Calculated properties

When Al4PAs3 (Pmm2) is calculated with PBE+D3 (remark: doubtful: it includes the strain energy of another functional's geometry), the energy relative to the I-42m ordering is 0.833 meV/atom.